Simulation summary

trigonal LiIrS2 (space group P-3m1, no. 164) by PET-MAD-S 1.6 (machine-learned potential) (remark: without LO-TO splitting) -> highest zone-center phonon 353 cm⁻¹
cubic RhAl3 (space group Pm-3n, no. 223) by DFT (PBEsol) -> formation energy -0.6 eV per atom
monoclinic ZnTeO4 (space group P2/c, no. 13) by EV93 -> mean electronic relative permittivity 4.447, long-wavelength refractive index (mean over directions) 2.109
tetragonal HfIrAu2 (space group P4/mmm, no. 123) by rev-vdW-DF2 -> density of states within about 0.2 eV of the Fermi level 0.721 states/eV per atom, mean Fermi velocity 3.291 10⁵ m/s
V5Ge (space group Cmmm), at 15 GPa by AM05 -> volume 12 Å³ per atom
rhombohedral C3GeSi10 (space group R3m, no. 160) by MACE-MPA-0 (machine-learned potential) -> volume 16 Å³ per atom
cubic Cs2KMoBr6 (space group Fm-3m, no. 225) by OFR2 -> computed band gap 1.7 eV
Sc3Zn2Sn (space group P4/mmm) by r²SCAN+SOC -> density of states within about 0.2 eV of the Fermi level 0.605 states/eV per atom
tetragonal Mg3Ti2Ru (space group P4/mmm, no. 123) by HSE12+SOC -> computed band gap 0.0 eV
trigonal RbKCd2As2 (space group P-3m1, no. 164) by DFT (PBEsol) -> elastic constant C44 12.60 GPa, Poisson's ratio (Hill average) 0.240, longitudinal speed of sound in a polycrystal 3.393 km/s, transverse speed of sound in a polycrystal 1.984 km/s, elastic Debye temperature 209.8 K
monoclinic CsVBr6 (space group C2/m, no. 12) by N12 -> computed smallest direct gap 0.437 eV
triclinic NaSr2InI2Br4 (space group P1, no. 1), pressure: 1 GPa by MACE-MPA-0 (machine-learned potential) -> volume 39 Å³ per atom